Simulation summary

compound & space group & case & method & remark & result \\
\hline
SrGa$_{4}$Se$_{7}$ & Pmn2$_{1}$, orthorhombic & - & HSE06 with spin-orbit coupling where it matters, over all directions & - & electron band mass 0.27 mₑ \\
MgB & R-3m, rhombohedral & - & r²SCAN & - & volume per atom 12.6 Å³/atom \\
Ca$_{3}$Ti$_{2}$O$_{7}$ & Cmc2$_{1}$, orthorhombic & compare: mixture & PBEsol against the same mixture relaxed again & - & PBEsol energy relative to the mixture of competing phases 8 meV/atom \\
Bi$_{10}$Te$_{3}$ & R-3m, rhombohedral & - & Boltzmann equation in the hybrid HSE06+D3 & without scattering by electrons; metallic, and in good metals electrons carry most of the heat; the lattice part leaves out scattering by electrons, so may be too high & κ$_{lat}$ anisotropy (most conductive over least conductive direction) at T = 300 K in HSE06 1.37; HSE06 lattice thermal conductivity along the least conductive direction at 300 K 1.83 W m⁻¹ K⁻¹; orientationally averaged κ$_{ph}$ at T = 300 K from the BTE with HSE06 force constants 2.28 W m⁻¹ K⁻¹ \\
CaGaTi(PO4)3 & R3c & - & r2SCAN+U & - & volume per atom 12.6 Å³/atom \\
Ca$_{3}$Al & Pnma, orthorhombic & - & r²SCAN & - & v$_{F}$ (rms) 2.63 10⁵ m/s; plasma frequency for light polarized along a 1.14 eV; b-axis plasma frequency 1.26 eV; c-axis plasma frequency 1.42 eV \\
Mg$_{3}$Ir$_{2}$P$_{2}$ & Cmcm, orthorhombic & (112) face & r²SCAN & - & surface energy per unit area 1.20 J/m^2 \\
Y$_{3}$ScO$_{6}$ & Ia-3, cubic & - & DD-r2SCANH with spin-orbit coupling & - & computed electronic band gap 6.43 eV \\
Mg$_{2}$HfO$_{4}$ & C2/m, monoclinic & - & r²SCAN & - & formation enthalpy -3.24 eV/atom \\
SrHf(BO3)2 & R-3 & - & PBE0 & - & volume per atom 12.2 Å³/atom \\
NiNb$_{2}$O$_{4}$(SO$_{3}$)$_{2}$ & P-1, triclinic & - & r2SCAN+U & - & theoretical density 4.01 g/cm3; energy relative to the most stable decomposition products 117 meV/atom \\
NaMgBO3 & C2/c & - & strained cells' stresses (r2SCAN+rVV10) & - & longitudinal elastic constant c$_{l}$ (input to AMSET) 165 GPa \\